Computed values

triclinic F12MnOs2 [P-1, no. 2] | r²SCAN+U+rVV10 | formation enthalpy -2.19 eV per atom
Mn0.5Fe0.5Pd [P4/mmm, no. 123], random-alloy phase | r2SCAN meta-GGA | formation enthalpy -0.26 eV per atom
Cu2ZnSi0.25Sn0.75S4 [Pmn21], random alloy | r2SCAN meta-GGA | formation enthalpy -0.59 eV per atom
ZnTe0.021O0.979 [P63mc, no. 186], random-alloy phase | r2SCAN meta-GGA | formation enthalpy -1.59 eV per atom